First-principles data

When the surface reaction RhF_ad → Rh_ad + F_ad on I/Rh(111) (I precoverage 4.0 atoms nm⁻²) (supercell area of 1.01 nm²) is calculated with harmonic transition-state theory on r2SCAN+rVV10//rev-vdW-DF2 (remark: the same calculation in rev-vdW-DF2 missed its lab check on clean surfaces' barriers; the saddle has no imaginary mode on a rigid slab; the slab's lower magnetic state isn't used), the log10(k$_f$/s⁻¹) at 200 °C is 7.5, the log10(k$_f$/s⁻¹) at 300 °C is 8.2, the log10(k$_f$/s⁻¹) at 400 °C is 8.8 and the log10 of the reverse rate coefficient in s⁻¹ per surface site at 300 °C, for unit coverages of the reacting species is 10.0.

We ran harmonic transition-state theory on RPBE//rev-vdW-DF2 on the reaction Mo(NH2)(HI)I* → Mo(NH2)I* + HI* on Mo/N-terminated β-Mo2N(001) and found that its log10(k$_f$/s⁻¹) at 200 °C is 8.6, its log10(k$_f$/s⁻¹) at 300 °C is 9.4 and its log10(k$_f$/s⁻¹) at 400 °C is 9.9.

When CuCl* + Si* -> Cu* + SiCl* on copper(111) is calculated with harmonic transition-state theory on rev-vdW-DF2 (remark: this method missed its lab check on barriers; the saddle is only one stage's, and another may be higher; a lower minimum lies just before the saddle; DFT didn't follow the whole path), the log10 of the forward rate coefficient in s⁻¹ per surface site at 200 °C, for unit coverages of the reactants is 13.0, the log10 of the forward rate coefficient in s⁻¹ per surface site at 300 °C, for unit coverages of the reactants is 13.1 and the log10 of the forward rate coefficient in s⁻¹ per surface site at 400 °C, for unit coverages of the reactants is 13.1.

When CH$_3$CH(CH)CH$_3$(ads) → CH$_3$CH(C)CH$_3$(ads) + H(ads) on CoAl(110) with mixed Al/Co termination is calculated with harmonic transition-state theory on rev-vdW-DF2 (remark: this method missed its lab check on barriers), the log10(k$_f$/s⁻¹) at 200 °C is 13.0, the log10(k$_f$/s⁻¹) at 300 °C is 13.0, the log10(k$_f$/s⁻¹) at 400 °C is 13.0 and the log10 of the reverse rate coefficient in s⁻¹ per surface site at 300 °C, for unit coverages of the reacting species is 5.9.